Computed values

| Formula | Symmetry | System | Method | Remark | Result |
|---|---|---|---|---|---|
| GaAg<sub>2</sub>BSeS<sub>3</sub> | No. 1 | - | HSE06 | - | maximum phonon frequency at Γ (simulation cell) 640.3 cm-1; formation energy referenced to the I-4 phases of Ag<sub>2</sub>GaBS<sub>4</sub> and Ag<sub>2</sub>GaBSe<sub>4</sub> 2.271 meV atom⁻¹ |
| intermetallic LaIrZn | No. 187 | - | LDA | - | density of states within about 0.2 eV of the Fermi energy 0.450 states/eV per atom; Fermi-surface average of v<sub>F</sub> 4.244 10⁵ m/s |
| Co<sub>3</sub>PtN (cobalt platinum nitride) | No. 221 | - | PBEsol | - | c<sub>44</sub> 100.3 GPa; maximum site-projected spin moment 1.467 μ_B; Poisson's ratio (Voigt–Reuss–Hill average) 0.309; longitudinal sound velocity v<sub>l</sub> (polycrystalline) 5.888 km s⁻¹; polycrystalline transverse sound velocity 3.096 km s⁻¹; elastic-constant Debye temperature T<sub>D</sub> 470.1 K |
| Au3AgZn2 | P4/mmm | - | HISS | - | theoretical E<sub>gap</sub> 0.00 eV |
| Hg<sub>3</sub>Se<sub>2</sub>Te | No. 156 | - | Stillinger-Weber (force field) | without LO-TO splitting | top zone-centre optical mode 211 cm-1 |
| SnPbSSe | No. 10 | under biaxial strain of -1.6% in the (010) plane | HSEsol+SOC | - | volume 25.1 A^3/atom |
| wolframite-type MoMgO<sub>4</sub> | - | -3.6% equibiaxial strain in (001), other strain components zero | PBEsol | - | strain energy E<sub>s</sub> 30.02 meV atom⁻¹; average in-plane stress (tensile positive) -13.49 GPa |
| Ca<sub>6</sub>SeTe<sub>2</sub>S<sub>3</sub> | No. 5 | - | PBEsol | - | ΔE<sub>f</sub> -1.96 eV per atom |
| intermetallic CaPdCu | No. 74 | - | PET-OMat-S (machine-learned potential) | - | Hill shear modulus 33.77 GPa; aggregate Young's modulus Y (VRH) 88.71 GPa; Poisson's ratio (Voigt–Reuss–Hill average) 0.314; longitudinal sound velocity v<sub>l</sub> (polycrystalline) 4.412 km s⁻¹; polycrystalline transverse sound velocity 2.299 km s⁻¹; elastic-constant Debye temperature T<sub>D</sub> 291.2 K |
| ScPt<sub>2</sub>Si<sub>2</sub> (scandium platinum silicide) | No. 139 | at the lattice parameters of ScNi<sub>2</sub>Si<sub>2</sub> | PBEsol | - | lowest optical-branch frequency at the BZ center (negative for an imaginary mode) 95.71 cm-1 |
| intermetallic TaNiGa | No. 216 | under biaxial strain of -2% in the (001) plane | HSE06 | without LO-TO splitting | top zone-centre optical mode 288 cm-1 |
| EuPtSn<sub>2</sub>Si (europium platinum tin silicide) | No. 107 | - | LDA+U | - | magnetization M 1.40 Bohr magnetons per atom |
| cubic MgO<sub>2</sub> | - | - | PBEsol+D3(BJ) | - | volume 9.3 A^3/atom |
| BaMgSe2 | R3m | - | HSE06 | - | theoretical lowest direct band-gap energy E<sub>dir</sub> 2.744 eV |
| Ba<sub>2</sub>GaTaO<sub>6</sub> (barium gallium tantalum oxide) | No. 225 | - | PET-OMAD-S (machine-learned potential) | without LO-TO splitting | top zone-centre optical mode 774 cm-1 |
| MoN<sub>2</sub> (molybdenum nitride) | No. 194 | +2.4% [11-20] uniaxial strain | r2SCAN | - | mean strain normal to the load axis -0.528 % |
| BAl3P3As | Pmm2 | - | HSEsol | - | theoretical E<sub>gap</sub> 1.49 eV |
| Al<sub>4</sub>Sb<sub>3</sub>Se | No. 25 | at the lattice parameters of Sc<sub>4</sub>Sb<sub>3</sub>Se | HSE06 | - | lowest optical-branch frequency at the BZ center (negative for an imaginary mode) -103.2 cm-1 |
| AlZnAsS | No. 160 | under biaxial strain of -2.4% in the (0001) plane | WC | - | volume 20.8 A^3/atom |
| In4NAs3 | Pmm2 | - | PET-OMat-S (machine-learned potential) | without LO-TO splitting | top zone-centre optical mode 448 cm-1 |
| BaCaCdP<sub>2</sub> (barium calcium cadmium phosphide) | No. 36 | - | mBEEF | - | directionally averaged hole effective mass (harmonic mean) 0.387 m0 |
| YSc<sub>2</sub>InN<sub>4</sub> (yttrium scandium indium nitride) | No. 119 | - | EV93 | doubtful | relative permittivity ε<sub>r</sub> (electronic contribution, averaged over directions) 9.733; directionally averaged long-wavelength refractive index 3.120 |
| PtCsO<sub>6</sub>I | No. 149 | - | MACE-MPA-0 (machine-learned potential) | - | lowest optical-branch frequency at the BZ center (negative for an imaginary mode) 24.03 cm-1 |
| intermetallic ScPd<sub>2</sub>Au | No. 123 | - | r2SCAN | - | density of states within about 0.2 eV of the Fermi energy 0.192 states/eV per atom; Fermi-surface average of v<sub>F</sub> 4.146 10⁵ m/s; polarization-averaged intraband plasma energy 2.808 eV; unscreened plasma energy in the basal plane 2.783 eV; intraband plasma frequency ω<sub>p</sub> (E ∥ c) 2.857 eV; orientation-averaged ρλ product 38.74 10⁻¹⁶ Ω m² |
| intermetallic Pt<sub>5</sub>Ni | No. 123 | - | r2SCAN | doubtful | ΔE<sub>f</sub> -0.06 eV per atom |
| PtCaSiGe<sub>2</sub> | No. 107 | - | LDA | - | density of states within about 0.2 eV of the Fermi energy 0.318 states/eV per atom |
| L21 InAg<sub>2</sub>Sc | - | - | r2SCAN-L | - | density of states within about 0.2 eV of the Fermi energy 0.403 states/eV per atom; Fermi-surface average of v<sub>F</sub> 6.064 10⁵ m/s |
| Zr<sub>3</sub>InC (zirconium indium carbide) | No. 221 | - | PET-MAD-S 1.6 (machine-learned potential) | - | volume 19.2 A^3/atom |
| Ca<sub>3</sub>Ga<sub>2</sub>As<sub>4</sub> (calcium gallium arsenide) | No. 15 | - | r2SCAN+D3(BJ) | - | ΔE<sub>f</sub> -1.05 eV per atom |
| intermetallic AuAg | No. 51 | - | PBEsol | - | density of states within about 0.4 eV of the Fermi energy 0.277 states/eV per atom |
| K<sub>2</sub>PdO<sub>3</sub> (potassium palladium oxide) | No. 12 | - | r2SCAN | - | lowest optical-branch frequency at the BZ center (negative for an imaginary mode) 54.96 cm-1 |
| intermetallic BaRh<sub>2</sub>Sn | No. 166 | - | MACE-MPA-0 (machine-learned potential) | - | volume 26.0 A^3/atom |